optB88-vdW//rev-vdW-DF2 gives H transfer from adsorbed Cp to the Al/Ru-terminated RuAl(110) surface to form cyclo[CCHCHCHCH]* and H* (remark: not checked against measurements) a reaction energy at infinite separation of the adsorbed species of 0.06 eV.
r²SCAN predicts that Mg segregant at the Al-terminated Ir(111)/α-Al2O3(0001) coincidence interface (on the most open Ir position, 1 solute per 0.77 nm², 3:1 surface-cell ratio, 30° in-plane rotation, Al2O3 under -1.1% and -1.1% strain) (remark: not checked against measurements; an idealized interface, with no sites tried inside the Al2O3; the cell's two interfaces act on each other across the thin layer) has a segregation energy relative to a substitutional site in bulk Ir (negative = favorable segregation) of -0.53 eV.
harmonic transition-state theory on rev-vdW-DF2 predicts that the reaction Rh(cod)(Cp)* + O* → Rh(cyclo[CH2CH2CHCHCH2CHCHCH])(Cp)* + OH* on Rh(211) precovered with 7.9 O per nm² (1.78 nm² cell, cod: 1,5-cyclooctadiene) (remark: this method missed its lab check on clean surfaces' barriers; the surface itself rearranges; the layer rearranges into a higher form than its reference, and a lower one may exist; an adsorbate's ring lies on the surface, and has nearly left its metal; the barrier may be too high, as the path starts above the reactants' lowest state; may be too fast, as any rise to the separated fragments isn't counted) has a log10 of the site-normalized forward rate constant in s⁻¹ at unit coverages, 200 °C of 4.1, a log10 of the site-normalized forward rate constant in s⁻¹ at unit coverages, 300 °C of 6.1 and a log10 of the site-normalized forward rate constant in s⁻¹ at unit coverages, 400 °C of 7.4.
r²SCAN gives O-site F in amorphous In-Zn mixed oxide ([In]:[Zn] = 5:1) (on a threefold-coordinated O site with In neighbors at 2.04, 2.06 and 2.08 Å in the pristine host) (remark: a learned potential made the glass; not checked against measurements; one site in one model; one of its charges may have a lower form; the ion has left its site, so it's more like an interstitial near a neutral vacancy; it settled at another place or with other bonds; in a larger cell the conduction band may take its electrons) a charge-state transition level (+/-) under the CBM of -1.07 eV.
r²SCAN predicts that C on O's site next to Zr on Al's site in alpha-Al2O3 in R-3c (charge +1) (remark: such values missed their lab check) has an initial-state O 1s BE shift vs. pristine bulk (one atom, 3.1 Å from defect center) of 0.48 eV, an initial-state O 1s BE shift vs. pristine bulk (one atom, 3.2 Å from defect center) of 0.20 eV, an initial-state O 1s BE shift vs. pristine bulk (one atom, 3.5 Å from defect center) of 0.24 eV, an initial-state ΔEB(O 1s), defective minus perfect crystal, for a single atom 3.7 Å from the defect centre (lower signed value of 2 site types there) of 0.08 eV, an initial-state O 1s core-level shift (CLS, binding-energy scale) from pristine bulk for one atom in the shell 3.7 Å from the defect center, higher in value of the shell's 2 site classes of 0.54 eV and an initial-state O 1s BE shift vs. pristine bulk (one atom, 4.3 Å from defect center) of 0.58 eV.
RPBE//rev-vdW-DF2 gives the reaction OH* → H* + O* on Ru/Si-terminated CsCl-type RuSi(110) precovered with 12.3 Si per nm² (periodic surface cell of 0.97 square nanometres) (remark: not checked against measurements) a reaction energy at infinite separation of the adsorbed species of -1.11 eV.
HSE06-D3(BJ)//r²SCAN+rVV10 predicts that the reaction Cl* + H* → HCl(g) (recombinative desorption) at two top atoms that face each other across a trough (Al-Cl and N-H) on (10-10)-oriented AlN surface, otherwise free of adsorbates (computational cell spanning 1.23 nm^2) (remark: its k-points omit Γ, so the gap may be too wide) has a calculated E_gap (thin slab, incl. surface states, before reaction) of 3.64 eV, a highest occupied orbital energy E_HOMO of the unreacted slab (vacuum level at zero) of -6.34 eV, a lowest unoccupied eigenvalue of the slab prior to the step (E_vac = 0) of -2.70 eV, a calculated final-state band gap Eg of the thin slab (with surface states, without any gas-phase product) of 4.17 eV, an E_HOMO (slab, vs. vacuum, after reaction, any gas product removed) of -6.32 eV and a lowest unoccupied orbital energy of the slab on the vacuum scale after the step, once any gaseous product has left of -2.16 eV.
HSE06 on r²SCAN geometries gives a Ga atom (bonded to 5 O; to 4 O without the defect; 2.52 Å from the defect) at interstitial H (charge -1; as a hydroxyl; nearest metals Ga at 2.3 Å, Zn at 2.4 Å, Ga at 2.5 Å, Ga at 2.5 Å and Zn at 2.7 Å) in amorphous Ga-Zn oxide (Ga:Zn = 2:1) (remark: such values missed their lab check; a learned potential made the glass; metals trap two of the electrons; includes a lasting rearrangement of the glass) a quadrupole interaction constant C_Q of the ⁷¹Ga nucleus of -16.5 MHz.
LAK on r²SCAN geometries gives an O atom (bonded to 3 In and 1 Zn; 3.68 Å from the defect) at interstitial H (charge -1; as H on metal; nearest metals Zn at 1.7 Å, Zn at 2.0 Å, In at 2.0 Å, In at 2.8 Å and Zn at 3.3 Å) in amorphous In-Zn-O with In:Zn = 1:2 (remark: such values missed their lab check; a learned potential made the glass; it may ionize in a larger cell; usually not the lowest form at this charge) a ¹⁷O quadrupole coupling C_Q (eQV_zz/h) of -2.56 MHz.
HSE06 on r²SCAN geometries predicts that substitutional Ni on the In site at the In-core 30° Shockley partial in InP in F-43m (Burgers vector 1/6⟨112⟩, line along ⟨110⟩, glide plane (111), core structure: glide set, with its core atoms paired along the line, one defect per 16.7 Å of line) (remark: not checked against measurements) has an equilibrium charge state q at the dislocation core for EF = E_VBM + 65% of Eg of 0.00 e, a ground-state charge of the defect in bulk material away from the dislocation, Fermi level 65% of the gap above the valence band edge of -1 e and a 0/-1 charge-state transition energy in the bulk crystal, away from the dislocation, referenced to the bulk valence band edge of 0.23 eV.
PBEsol on HSE06 geometries gives La on Hf's site next to Ti on Hf's site in HfSiO4 in I41/amd (charge +1, spin 1, about C1 symmetry, nucleus: O with 1 Si at 1.66 Å and 2 Hf at 2.20 to 2.29 Å, 8.21 Å from the atom with the most spin) (remark: the sign means little, as η is near 1) a ¹⁷O nuclear quadrupole coupling e²Qq/h of 3.54 MHz.
rev-vdW-DF2 predicts that the band of the bend of GeH bonded to three Ge (2 modes per cell) at the reacting site after the step S-H* + MoO2Cl2 → S-MoO2Cl* + HCl on Ge(100)-(2×1), with one SH and one H on each dimer, and every SH on the same side of the row (1.3 nm² cell) (remark: the product may have lower forms) has an intensity-weighted average harmonic wavenumber of 522 cm^-1.
r²SCAN-D4//ωB97X-D3(BJ) predicts that the gas-phase dissociative ionization e⁻ + PCl2(NiPr2) → PCl(NiPr2) + Cl⁺ + 2 e⁻ (remark: not checked against measurements) has a thermodynamic energy threshold E_thr at 0 K of 16.48 eV.
r²SCAN gives an O vacancy near the interface of monoclinic ZrO2(001) on amorphous SiO2 (4.6 Å into the amorphous SiO2 from interface 2, at a site bonded to 2 Si, Fermi level at the VBM of monoclinic ZrO2, against O2 molecules) (remark: one site in one model; not converged with the cell's size; not checked against measurements) a defect formation energy E_f for q = +2 of 2.77 eV.
transition-state theory on HSE06-D3(BJ)//r²SCAN+rVV10 gives the reaction N2H4 → NHNH2* + H* (dissociative adsorption) on bare monoclinic ZrO2(-111) (computational cell spanning 1.33 nm^2) (remark: r2SCAN+rVV10 missed its lab check on barriers; a higher saddle may lie on the way) a log10 of the rate constant (s⁻¹) for reaction from the adsorbed state at 100 °C of 2.4, a log10 of the rate constant (s⁻¹) for reaction from the adsorbed state at 200 °C of 4.6, a log10 of the rate constant (s⁻¹) for reaction from the adsorbed state at 300 °C of 6.1 and a log10 of the rate constant (s⁻¹) for reaction from the adsorbed state at 400 °C of 7.1.
DD-r²SCAN predicts that interstitial H in zinc-blende AlAs in F-43m (net spin 1 μB at charge 0 and 0 μB at charge -1) (remark: one charge is never the lowest (negative U)) has a charge-state transition level (0/-) referenced to the VBM of 0.60 eV and a charge-state transition level (0/-) under the CBM of 1.75 eV.
HSE06 on r²SCAN geometries gives F-43m BP with [Si_B] = 1.3×10²¹ cm⁻³ (3.12% of B sites) (periodically doped with neutral impurities, r2SCAN cell parameters from before doping, excluding SOC) (remark: this method missed its lab check) a calculated dopant-induced band-gap change ΔEg between host-derived band edges of -0.100 eV.
collision theory for hard spheres 5 Å across gives the gas-phase protolysis Co(Me-amd)2 + HI → Co(Me-amd)I + HMe-amd (HMe-amd: N,N'-dimethylacetamidine, Me-amd: N,N'-dimethylacetamidinate) (remark: not checked against measurements; no saddle was found, and the real rate may be far lower) a base-10 logarithm of an upper limit to the limiting high-pressure rate constant k∞ in cm³ molecule⁻¹ s⁻¹ at 100 °C of -9.6, a base-10 logarithm of an upper limit to the limiting high-pressure rate constant k∞ in cm³ molecule⁻¹ s⁻¹ at 200 °C of -9.6, a base-10 logarithm of an upper limit to the limiting high-pressure rate constant k∞ in cm³ molecule⁻¹ s⁻¹ at 300 °C of -9.5 and a base-10 logarithm of an upper limit to the limiting high-pressure rate constant k∞ in cm³ molecule⁻¹ s⁻¹ at 400 °C of -9.5.
DD-PBE0 on r²SCAN+rVV10 geometries gives perovskite SrHfO3 with 1 Zn and 2 Nb both substituting for Hf per 8 formula units (most stable of the configurations tested, unstressed P-1 structure) (remark: not checked against measurements) a calculated bandgap energy of 4.35 eV.
optB88-vdW on rev-vdW-DF2 geometries gives an ordered monolayer of the carboxylic acid C11H5F17O2 (R-COOH → RCOO* + ½ H2, R = 1H,1H,2H,2H-perfluorodecyl) on bare (0001)-oriented rhenium surface (coverage 2.54 molecules nm⁻², 1 per surface cell) (remark: not checked against measurements) a SAM formation energy per molecule vs the unfunctionalized surface and gas-phase precursor (negative if exothermic) of -2.49 eV.
rev-vdW-DF2 predicts that the band of the bend of OH bonded to two Hf (the highest in wavenumber of 4 such; one mode per cell) at the reacting site before the step O-H* + HfCl4 → O-HfCl3* + HCl on a-HfO2 terminated by OH at an areal density of 6.7 nm⁻² (slab model with a cell area of 1.2 nm²) (remark: such values missed their lab check in r2SCAN+rVV10; one small patch, and a learned potential made the glass) has a harmonic wavenumber of 941 cm^-1.
r²SCAN+rVV10 gives hydroxylated anatase TiO2 (001) (4.7 terminal OH nm⁻²) loaded with 4.7 HF nm⁻² (in-plane supercell area: 1.28 nm2) (remark: a rebuilt layer, which a real surface needn't reach) a vacuum level offset between the modified and unmodified surfaces (modified minus unmodified), referenced to the bulk-like region of the slab of -0.79 eV.
ωB97X-D3(BJ) predicts that an intermediate of the gas-phase ligand exchange NbH3Cp2 + AlH3 → NbH4Cp + AlH2Cp (on the singlet surface, new bonds made with the old ones still present) has a distance between the Nb and C atoms whose bond is broken in the reaction of 2.66 Å, a Mayer bond order of the reaction's scissile Nb–C bond of 0.28, a distance between the Al and H atoms whose bond is broken in the reaction of 1.74 Å, a Mayer bond order of the reaction's scissile Al–H bond of 0.52, a separation of the niobium and hydrogen atoms between which the reaction forms a bond of 1.88 Å and a Nb-H Mayer bond order (bond formed by the reaction) of 0.45.
r²SCAN on HSE06 geometries gives the Fe-Be pair (FeGa–BeGa) in wurtzite GaN in P63mc (net charge 0, spin quantum number 3, approx. C1 local symmetry) (remark: a state with opposed spins is lower; not HSE06's ground state) a combined contribution of all beryllium atoms to the net spin magnetisation of 0.02 electrons, a combined contribution of all iron atoms to the net spin magnetisation of 4.00 electrons, a combined contribution of all gallium atoms to the net spin magnetisation of 0.10 electrons and a combined contribution of all nitrogen atoms to the net spin magnetisation of 1.88 electrons.
RPBE//rev-vdW-DF2 predicts that Ti(N(CH3)2)3Cp adsorbed on Si-terminated C54-TiSi2(111) precovered with 4.4 I per nm² (periodic surface cell of 1.82 square nanometres) (remark: the same calculation in rev-vdW-DF2 missed its lab check on clean surfaces) has a formation energy relative to gas-phase Ti(N(CH3)2)3Cp of 0.71 eV.
r²SCAN gives the (111) twin boundary in MnP-type NiSi with interstitial fluorine (GB solute coverage = 0.88 atoms nm⁻²) a shortest F–Si interatomic distance of 1.82 Å, a net Bader charge of the F solute atom of -0.99 e and an expansion normal to the boundary relative to the clean boundary of 0.06 Å.
HSE06 at r²SCAN's lattice predicts that the H-As pair (H(i)–As(Ga)) in zinc-blende GaAs in F-43m (C3v-symmetric defect, net charge +1) has a length of the H–As bond at the defect center in a supercell of 64 lattice sites with single-k-point sampling of 1.536 Å.
r²SCAN gives an O vacancy holding one H in amorphous In-Hf oxide (In:Hf = 5:1) (charge +1, with H bonded to In at 1.94 Å, In at 2.01 Å, and 2.58 Å from the nearest O) (remark: a learned potential made the glass; this method's wavenumbers just missed their lab check) an ω_max of H (harmonic) of 1330 cm^-1 and a QB(H) of -0.48 e.
r²SCAN+rVV10 + transition-state theory with a kT/h prefactor gives an O vacancy near the interface of SiO2 on the (0001) and (000-1) faces of 4H-SiC (3.1 Å into the amorphous SiO2 from interface 1, the Si face, (0001), of 4H-SiC against SiO2, total charge 0, reaction: Si-Si + NH3 → Si-NH2 + H-Si) (remark: one path at one site in one model; the bonds that change differ from those named; an end point may not be fully relaxed; the reactants have a lower arrangement; not checked against measurements) a log₁₀ of the forward reaction rate (s⁻¹) including zero-point energy at 125 °C of -0.2 and a log₁₀ of the forward reaction rate (s⁻¹) including zero-point energy at 400 °C of 5.4.
r²SCAN on r²SCAN+rVV10 geometries predicts that a surface Zn atom (bonded to 3 F and O, and to Cl of the adsorbate; 1.4 Å below the adsorbate-free surface's top heavy atom) beside intact adsorbed HfCl4 on fluorinated wurtzite ZnO(10-10), with 11.9 F per nm² (coverage 0.75 per nm²) (remark: the surface is metastable, as it has a lower form; at best metastable, as a reacted form is lower; a bond of the surface opens) has a ground-state partial charge on Zn from Bader analysis of 1.44 e and a Bader atomic charge q(Zn) in the core-hole final state, hole charge counted of 2.04 e.
HSE06 on r²SCAN geometries predicts that a Ga atom (bonded to 4 O; 2.67 Å from the defect) at an O vacancy (charge +2; the missing O was bonded to 1 In and 2 Ga; nearest metals In at 1.9 Å, Ga at 2.2 Å, Ga at 2.7 Å, Ga at 3.4 Å and Ga at 3.5 Å) in In-Ga-Zn oxide (amorphous, 3:2:1 metal atomic ratio) (remark: such values missed their lab check; a learned potential made the glass; includes a lasting rearrangement of the glass; the sign means little, as η is near 1) has a quadrupole interaction constant C_Q of the ⁷¹Ga nucleus of 17.7 MHz.
HSE06 ΔSCF on r²SCAN geometries predicts that amorphous In-Ga-O with In:Ga = 1:5 (pristine, quenched model 3) (remark: such values missed their lab check; a learned potential made the glass) has a Δ(ΔBE) vs. crystalline In2O3 (mean O 1s BE minus mean In 3d BE) of 0.40 eV and a shift of the average ΔBE (O 1s − Ga 2p) from its value in crystalline β-Ga2O3 of -0.11 eV.